We ran RPBE ΔSCF on r2SCAN+rVV10 geometries on a surface Ru atom (bonded to 9 Ru, and to Xe of the adsorbate; level with the adsorbate-free surface's top heavy atom) beside reacted XeF2 (split into Xe (on Ru) and 2 × F (on Ru)) on adsorbate-free Ru (0001) facet (adsorption density 0.99 nm⁻²) (remark: its lab check passed, but had no case like this; other products may be lower) and found that its BE(Ru 3d5/2) relative to the Fermi edge with single-line experimental calibration is 279.63 eV and its ΔBE(Ru 3d5/2) vs. the substrate peak is -0.36 eV.

When a Ru atom (bonded to 10 C) of gaseous (2,4-dimethylpentadienyl)(ethylcyclopentadienyl)ruthenium (Ru(EtCp)(dmpd)) (isolated molecule) is calculated with HSE06 ΔSCF on r2SCAN+rVV10 geometries (remark: its lab check passed, but lacked some of these elements; its calibration, in a metal, may not carry over; less sure for a transition metal in a compound), the Ru 3d5/2 core ionization energy (vacuum-level reference, calibrated using one measured peak) is 285.62 eV.

When a Ru atom (in C8H10O2Ru; bonded to 6 C, and to Rh of the surface) of the adsorbed product of the step Ru(dmbd)(CO)3 → Ru(dmbd)(CO)2* + CO* (dmbd = 2,3-dimethylbutadiene) on adsorbate-free Rh (111) facet (adsorption density 1.01 nm⁻²) is calculated with PBEsol ΔSCF on r2SCAN+rVV10 geometries (remark: its lab check passed, but had no case like this; its calibration, in a metal, may not carry over; the product may have lower forms; less sure for a transition metal in a compound), the BE(Ru 3d5/2) relative to the Fermi edge with single-line experimental calibration is 280.02 eV.

We ran HSE06 ΔSCF on r2SCAN+rVV10 geometries on a Ru atom (bonded to 4 O, and to N of the surface) of intact adsorbed RuO4 on amorphous Si₃N₄ bearing 4.3 NH₂ groups and 4.3 NH groups per square nanometer (adsorption density 0.86 nm⁻²) (remark: its lab check passed, but had no case like this; one small patch, and a learned potential made the glass; the surface is metastable, as it has a lower form; its calibration, in a metal, may not carry over; a bond of the surface opens; less sure, as electrons probably drifted into a level that the hole pulls down; functionals disagree widely; less sure for a transition metal in a compound) and found that its Ru 3d5/2 binding energy (referenced to the vacuum level of the adsorbate-free surface, calibrated to one measured line) is 288.94 eV.